Simulation summary

compound & symmetry & case & theory & remark & calculated VBM–CBM gap [eV] & measured \\
\hline
Mn2CrGeN & I4/mcm, no. 140 & - & HSE06 & - & 0.00 & - \\
Ca4Sn2N (001) & I41/amd, no. 141 & 21.5-Å-thick slab & HSEsol & - & 0.00 & - \\
Zr3In2Al & P4/mmm & - & HSE06 & - & 0.00 & - \\
MnPt4Ni5 & P4/m & (101) surface, 9.2 Å film & vdW-DF-cx & - & 0.00 & - \\
ordered Cs0.5Li0.5CuBr2 (010) & I222, no. 23 & 12.5-Å-thick slab & HISS+SOC & - & 4.59 & - \\
Mn2SnF6 (11-20) & P-31m, no. 162 & 8.3-Å-thick slab & HSE06 & - & 4.51 & - \\
SrMg2Ag4 (100) & I4/mmm, no. 139 & 7.2-Å-thick slab & PBEsol & - & 0.00 & - \\
B5P2AsSb2 & C2 & - & HSE06 & - & 1.69 & - \\
ordered WS1.5Te0.5 & Cm, no. 8 & - & HISS & - & 1.40 & - \\
Tl2ZrSe3 (010) & P21/m, no. 11 & 4.0-Å-thick slab & HSE06 & - & 2.60 & - \\
Hf5In2 (100) & C2/m, no. 12 & 6.3-Å-thick slab & HSE06 & - & 0.00 & - \\
4H-AgI & - & sheet, 4-layer & HISS & - & 3.14 & bulk AgI (phase not stated): band gap 2.7 eV (298 K) \\
Rb4Na2BiAs & C2/m, no. 12 & - & r²SCAN & - & 0.33 & - \\
GaFe3N4 & P-43m, no. 215 & - & HSE06 & doubtful: a missing or small moment may come from starting with too little spin, or none & 0.00 & - \\
Sn3Ge2C3 & R3m, no. 160 & - & HSEsol & - & 0.00 & - \\
SrGa5 (10-10) & P6/mmm, no. 191 & 11.8-Å-thick slab & r2SCAN+SOC & - & 0.00 & - \\